First-principles data

When gaseous LaCl3(NMe3) (name: trichloro(trimethylamine)lanthanum) is calculated with ωB97M-V without VV10//ωB97X-D3(BJ), the molecular dipole moment is 4.54 D.

When gaseous NbCl5(NHMe2) (name: pentachloro(dimethylamine)niobium) is calculated with ωB97M-V without VV10//ωB97X-D3(BJ), the molecular dipole moment is 4.48 D.

When gaseous MoO(N(CH3)2)(SiH3O)Br2 is calculated with ωB97X-D3(BJ), the molecular dipole moment is 4.70 D.

We ran ωB97X-D3(BJ) on gaseous Pt(CH3)2(NH2)2(CO) and found that its molecular dipole moment is 1.86 D.

When gaseous ZnC7H17N3, the monomer of Zn3(C5H12N3)3(Et)3 (C5H12N3 has SMILES CN(C)C(=[N-])N(C)C) (from the crystal with space group P-1, 2 formula units per primitive cell) is calculated with rev-vdW-DF2, the molecular dipole moment is 2.00 D.

When gaseous Nb(CH3N(CH3)NH)((CH3)3CN)(N(CH3)2)2 is calculated with ωB97X-D3(BJ), the molecular dipole moment is 2.57 D.

We ran ωB97M-V without VV10//ωB97X-D3(BJ) on gaseous NbCl5(NCMe) (name: (acetonitrile)pentachloroniobium) and found that its molecular dipole moment is 7.39 D.

We ran ωB97M-V without VV10//ωB97X-D3(BJ) on gaseous NiMe2(cod) (name: (1,5-cyclooctadiene)dimethylnickel) and found that its molecular dipole moment is 4.39 D.

We ran rev-vdW-DF2 on gaseous Sc(C9H15O2)3 (C9H15O2 has SMILES CCCCC(C(C)=O)=C(C)[O-]) (from the crystal with space group P-1, Z = 2 per primitive cell, hypothetical packing taken from the Co analogue) and found that its molecular dipole moment is 0.90 D and its ⟨Sc–O⟩ is 2.093 angstrom.

When gaseous BCl2SCH3 is calculated with ωB97X-D3(BJ), the molecular dipole moment is 2.26 D.

We ran ωB97X-D3(BJ) on gaseous Ni(Me-amd)(SiH3) (Me-amd: N,N'-dimethylacetamidinate) and found that its molecular dipole moment is 3.89 D.

When gaseous ScClF2 is calculated with ωB97X-D3(BJ), the molecular dipole moment is 0.57 D.

We ran ωB97M-V without VV10//ωB97X-D3(BJ) on gaseous MgPh2 (name: diphenylmagnesium) and found that its molecular dipole moment is 0.00 D.

When gaseous PtHMe(cod) (name: (1,5-cyclooctadiene)hydrido(methyl)platinum) is calculated with ωB97M-V without VV10//ωB97X-D3(BJ), the molecular dipole moment is 4.06 D.